[r2SCAN meta-GGA] CoCuSn2 (space group P-3m1), (10-10) surface, 6.9 Å film (remark: doubtful: it includes the strain energy of another functional's geometry): surface energy per unit area = 1.15 J/m2
[PET-MAD-S 1.6 (machine-learned potential)] Cu2Al3 (space group P-3m1), (10-10) surface, 10.8 Å film: surface energy per unit area = 1.65 J/m2
[PBE+D3] Li₃Cd(110) (space group Fm3̄m), film thickness 7.0 Å (remark: doubtful: it includes the strain energy of another functional's geometry): surface energy per unit area = 0.93 J/m2
[MACE-MPA-0 (machine-learned potential)] ZnIn2 (space group I4/mcm), (101) surface, 10.5 Å film: surface energy per unit area = 0.43 J/m2
[MACE-MPA-0+D3(BJ) (machine-learned potential)] LaTaO4 (space group Cmc21), (010) surface, 15.0 Å film: surface energy per unit area = 0.99 J/m2
[DFT (PBE)] VMn(110) (space group Pm3̄m), film thickness 8.1 Å (remark: doubtful): surface energy per unit area = 3.15 J/m2
[MACE-MPA-0 (machine-learned potential)] PtPdSi₂(010) (space group P2₁/m), film thickness 3.6 Å: surface energy per unit area = 1.11 J/m2
[EAM (force field)] Fe₅PtNi₄(110) (space group Pmmm), film thickness 4.2 Å: surface energy per unit area = 1.77 J/m2
[MACE-MPA-0 (machine-learned potential)] MgZn₂O₃(010) (space group Imm2), film thickness 14.5 Å: surface energy per unit area = 0.94 J/m2
[DFT (PBE)] LaScSb (space group I4/mmm), (100) surface, 4.5 Å film (remark: doubtful: it includes the strain energy of another functional's geometry): surface energy per unit area = 1.05 J/m2
[r²SCAN+D4] In₂NP(110) (space group Pmc2₁), film thickness 13.3 Å (remark: doubtful: it includes the strain energy of another functional's geometry): surface energy per unit area = 0.83 J/m2
[r2SCAN meta-GGA] TiVCo₂Si₂(100) (space group Pmn2₁), film thickness 3.6 Å (remark: doubtful: it includes the strain energy of another functional's geometry): surface energy per unit area = 2.68 J/m2